{"compound": "rhombohedral Al₄BNAs₄", "space_group": "R3m", "method": "r2SCAN", "density [g/cc]": 3.919, "average nearest-neighbor distance ⟨d_NN⟩ [Å]": 2.180, "lattice constant a [Å]": 3.710, "c lattice constant [Å]": 46.10, "mean first-shell distance at the As site [Å]": 2.328}
{"compound": "orthorhombic CuAgWS₄", "space_group": "I222", "method": "r²SCAN+rVV10", "density [g/cc]": 5.105, "average nearest-neighbor distance ⟨d_NN⟩ [Å]": 2.285, "lattice constant a [Å]": 5.438, "b lattice parameter [Å]": 5.862, "c lattice constant [Å]": 9.865, "average distance between Cu and its 4 nearest neighbours [Å]": 2.285}
{"compound": "hexagonal Pt₃Cd", "space_group": "P-6m2", "method": "r2SCAN", "density [g/cc]": 18.04, "average nearest-neighbor distance ⟨d_NN⟩ [Å]": 2.826, "lattice constant a [Å]": 2.826, "c lattice constant [Å]": 9.288, "mean distance between the cadmium site and the 12 closest atoms [Å]": 2.828}
{"compound": "NiN", "space_group": "F-43m", "method": "r2SCAN", "density [g/cc]": 6.164, "average nearest-neighbor distance ⟨d_NN⟩ [Å]": 1.853, "lattice constant a [Å]": 4.279, "mean distance between the nickel site and the 4 closest atoms [Å]": 1.853}
{"compound": "orthorhombic Pb₂Nb₂O₇", "space_group": "Cmc2₁", "method": "HSE06", "density [g/cc]": 7.492, "average nearest-neighbor distance ⟨d_NN⟩ [Å]": 1.995, "lattice constant a [Å]": 3.932, "c lattice constant [Å]": 5.926, "mean first-shell distance at the Pb site [Å]": 2.772}
{"compound": "tetragonal Hf₅Mg", "space_group": "P4/mmm", "method": "r2SCAN", "density [g/cc]": 11.30, "average nearest-neighbor distance ⟨d_NN⟩ [Å]": 3.111, "lattice constant a [Å]": 3.133, "c lattice constant [Å]": 13.72, "mean distance between the magnesium site and the 12 closest atoms [Å]": 3.225}
{"compound": "tetragonal ordered GaAs₀.₂Sb₀.₈", "space_group": "I-4m2", "method": "r2SCAN", "density [g/cc]": 5.484, "average nearest-neighbor distance ⟨d_NN⟩ [Å]": 2.605, "lattice constant a [Å]": 4.276, "c lattice constant [Å]": 30.16, "mean distance between the gallium site and the 4 closest atoms [Å]": 2.617}
{"compound": "monoclinic Pd₂SiGeS₆", "space_group": "Cm", "method": "r²SCAN+rVV10", "density [g/cc]": 3.985, "average nearest-neighbor distance ⟨d_NN⟩ [Å]": 2.215, "lattice constant a [Å]": 14.10, "b lattice parameter [Å]": 3.433, "c lattice constant [Å]": 9.090, "conventional unit cell angle β [degrees]": 106.7}
{"compound": "trigonal LiLuSeTe", "space_group": "P3m1", "method": "r2SCAN", "density [g/cc]": 5.905, "average nearest-neighbor distance ⟨d_NN⟩ [Å]": 2.645, "lattice constant a [Å]": 4.205, "c lattice constant [Å]": 7.135, "mean distance between the lutetium site and the 6 closest atoms [Å]": 2.932}
{"compound": "tetragonal RbCdAs", "space_group": "P4/nmm", "method": "r2SCAN", "density [g/cc]": 5.101, "average nearest-neighbor distance ⟨d_NN⟩ [Å]": 3.053, "lattice constant a [Å]": 4.638, "c lattice constant [Å]": 8.256, "mean distance between the rubidium site and the 9 closest atoms [Å]": 3.629}
{"compound": "monoclinic CsRbAs₂F₈", "space_group": "C2", "method": "PBEsol", "density [g/cc]": 3.586, "average nearest-neighbor distance ⟨d_NN⟩ [Å]": 2.025, "lattice constant a [Å]": 12.56, "b lattice parameter [Å]": 4.787, "c lattice constant [Å]": 8.223, "conventional unit cell angle β [degrees]": 103.0}
{"compound": "cubic MgCdIn₄O₈", "space_group": "F-43m", "method": "r2SCAN", "density [g/cc]": 6.422, "average nearest-neighbor distance ⟨d_NN⟩ [Å]": 2.132, "lattice constant a [Å]": 9.081, "average distance between Cd and its 4 nearest neighbours [Å]": 2.169, "average distance between Mg and its 4 nearest neighbours [Å]": 2.071}